SCAN run on Y2GeSiO7 [Cm] (remark: doubtful: it includes the strain energy of another functional's geometry) finished: formation energy = -3.2 eV per atom
r2SCAN+D3(BJ)-ATM run on Mg2GaVP4 [I-4] finished: volume per atom = 22 Å³ per atom
HSE06@PBE run on SiSSe [P1] finished: computed smallest direct gap = 3.580 eV
HSE06@PBE run on HfZrO4 [P2_1/m] finished: computed VBM–CBM gap = 6.3 eV
optB88-vdW run on TaVC2 [P-6m2], uniaxially strained by +2% along [0001] (remark: doubtful) finished: average Fermi velocity = 3.218 10⁵ m/s
DFT-r2SCAN run on Co6PtNi [P-6m2] (remark: doubtful: it includes the strain energy of another functional's geometry) finished: formation energy = -0.1 eV per atom
DFT-PBE run on ZnTe [F-43m], ε_biax = +3.6% in the (001) plane (remark: doubtful) finished: static dielectric constant ε0 = 13; vs lab value: unstrained ZnTe (sphalerite, F-43m): static permittivity = 9.67
DFT-PBEsol run on Fe7Ru [Im-3m] finished: formation energy = 0.1 eV per atom